Simulation summary

Formula & System & Functional & Remark & Result \\
\hline
β-Si$_3$N$_4$(0001), 6.0 nm⁻² NH$_2$ + 6.0 nm⁻² NH, + 2.7 nm⁻² HCl & one impact of a neutral 50 eV Ar atom, incident along the normal, on a line that passes 1.67 Å from Cl 1.9 Å above the top and 1.51 Å from H 0.5 Å above the top, slab at 0 K & PBEsol on r2SCAN geometries & not checked against measurements; a longer run might end differently; one trajectory, not a mean & lasting energy change (of the relaxed slab holding the Ar and whatever left it, at rest, over the untouched slab and the free projectile) 11.20 eV \\
(101) surface of α-cristobalite (SiO$_2$) with 4.9 F nm⁻² & one impact of a neutral 50 eV Ar atom, 0° incidence, line of flight 0.67 Å from F located 0.9 Å above the top and 1.21 Å from Si located 0.6 Å under the top, surface temperature 0 K & RPBE on r2SCAN geometries & not checked against measurements; one trajectory, not a mean & lasting energy change (of the relaxed slab and whatever left it, at rest, over the untouched slab and the free projectile) 3.15 eV \\
initially bare TiN(100), after adding 8.4 Cl per nm² & one impact of a neutral 50 eV Ar atom, θ = 0°, impact point 0.1 Å from the topmost atom, Cl, trajectory 0.10 Å from Cl sitting 2.2 Å above the top and 0.10 Å from top-level Ti, T = 0 K & PBEsol on r2SCAN geometries & not checked against measurements; an atom too slow to escape was removed all the same; one trajectory, not a mean & lasting energy change (of the relaxed slab and whatever left it, at rest, over the untouched slab and the free projectile) 2.96 eV \\
CH$_3$-passivated Si(111) surface with every top Si atom bonded to one CH$_3$ & one impact of a neutral 50 eV Ar atom, normal incidence at 0 K, aimed 0.1 Å off the highest Si, the path missing an H 2.3 Å above the top by 0.96 Å and a second H 2.3 Å above the top by 0.99 Å & r2SCAN+rVV10 on r2SCAN geometries & not checked against measurements; a longer run might end differently; one trajectory, not a mean & lasting energy change (of the relaxed slab holding the Ar and whatever left it, at rest, over the untouched slab and the free projectile) 12.17 eV \\
clean amorphous Al$_2$O$_3$ surface & one impact of a neutral 15 eV Ar atom, normal incidence, aim offset 0.1 Å from the highest Al atom, miss distances 0.10 Å from Al 0.5 Å under the top and 1.69 Å from O at the top, slab 0 K & r2SCAN+rVV10 on r2SCAN geometries & not checked against measurements; one trajectory, not a mean; a learned potential made the glass & lasting energy change (of the relaxed slab and whatever left it, at rest, over the untouched slab and the free projectile) 0.43 eV \\
(2×1) O overlayer of 0.5 ML coverage on Mo(110), O in threefold hollows & one impact of a neutral 25 eV Xe atom, normal incidence at 0 K, aimed 0.1 Å off the highest Mo, the path missing an O 1.1 Å above the top by 1.77 Å and a second O 1.1 Å above the top by 1.78 Å & RPBE on r2SCAN geometries & not checked against measurements; one trajectory, not a mean & lasting energy change (of the relaxed slab and whatever left it, at rest, over the untouched slab and the free projectile) 0.36 eV \\